Calculated properties

At the r2SCAN meta-GGA level, a (012)-oriented SrPdCd₄ surface in Pmma shows a work function φ of 3.4 eV.